Simulation summary

| Formula | Space group | System | Functional | Computed band gap [eV] |
|---|---|---|---|---|
| La2Pt3Hg3 | Amm2 | -2.4% biaxial strain in the (001) plane | r²SCAN | 0.00 |
| TaZrHfS6 | Cm | - | v2-sregTM | 0.00 |
| CoPtAs | P4/nmm | on the lattice of CoNiAs | HSE | 0.00 |
| C10H10O4Te2 | P-1 | pressurized to 1 GPa | DD-r2SCANH | 4.33 |